Within LDA, HgAsP in R3m (remark: without LO-TO splitting) is found to have a highest-frequency Γ mode without LO–TO splitting of 405 cm-1. Within rVV10, triclinic CH3N3O2Se in #2 (at a pressure of 2 GPa) (remark: without LO-TO splitting) is found to have a highest-frequency Γ mode without LO–TO splitting of 3113 cm-1. Within PBEsol, hexagonal LiYO2 in #194 (remark: without LO-TO splitting) is found to have a highest-frequency Γ mode without LO–TO splitting of 891 cm-1. tetragonal Al8Co in #139 was studied in PET-OMat-S (machine-learned potential) (remark: without LO-TO splitting), where its highest-frequency Γ mode without LO–TO splitting equals 361 cm-1. orthorhombic AlIn3As2Sb2 in #25 was studied in N12 (remark: without LO-TO splitting), where its highest-frequency Γ mode without LO–TO splitting equals 321 cm-1. Within PBEsol, orthorhombic Pt3Co in #65 (remark: without LO-TO splitting) is found to have a highest-frequency Γ mode without LO–TO splitting of 223 cm-1. Within HSE06, rhombohedral Ta4C3P in #166 (remark: without LO-TO splitting) is found to have a highest-frequency Γ mode without LO–TO splitting of 678 cm-1. Within rVV10, tetragonal C4H8I4Sn in #114 (at a pressure of 3 GPa) (remark: without LO-TO splitting) is found to have a highest-frequency Γ mode without LO–TO splitting of 3107 cm-1. Within rVV10, ZrTeBrI in R3m (remark: without LO-TO splitting) is found to have a highest-frequency Γ mode without LO–TO splitting of 233 cm-1. Within MACE-MPA-0 (machine-learned potential), C15 ZrMo2 in Fd-3m (remark: without LO-TO splitting) is found to have a highest-frequency Γ mode without LO–TO splitting of 209 cm-1. Within EAM (force field), Co4Ag3 in I4/mmm (remark: without LO-TO splitting) is found to have a highest-frequency Γ mode without LO–TO splitting of 259 cm-1. Within MACE-MPA-0 (machine-learned potential), rhombohedral CrLaH6 in #166 (remark: not the ground state; without LO-TO splitting) is found to have a highest-frequency Γ mode without LO–TO splitting of 1685 cm-1. tetragonal PbSr4S5 in #87 was studied in PET-MAD-S 1.6 (machine-learned potential) (remark: without LO-TO splitting), where its highest-frequency Γ mode without LO–TO splitting equals 227 cm-1. Within PET-OMat-S (machine-learned potential), Cr3Re4 in I4/mmm (remark: without LO-TO splitting) is found to have a highest-frequency Γ mode without LO–TO splitting of 273 cm-1. Within PET-MAD-S 1.6 (machine-learned potential), trigonal Sb2Au2Sn in #156 (remark: without LO-TO splitting) is found to have a highest-frequency Γ mode without LO–TO splitting of 130 cm-1. Within PBEsol, tetragonal ZrTiCN in #123 (remark: without LO-TO splitting) is found to have a highest-frequency Γ mode without LO–TO splitting of 645 cm-1.